Computed values

* Sn2S3Se [Pm]: rev-vdW-DF2 total energy with respect to the P-1-ordered phase 1.919 meV atom⁻¹
* Hf4Mn2Fe3Co3 intermetallic [C2/m]: r2SCAN (remark: doubtful: it includes the strain energy of another functional's geometry) total energy with respect to the P-1-ordered phase -0.359 meV atom⁻¹
* SrCaAg2O4 [C2/c]: HSE06 total energy with respect to the P-1-ordered phase 2.329 meV atom⁻¹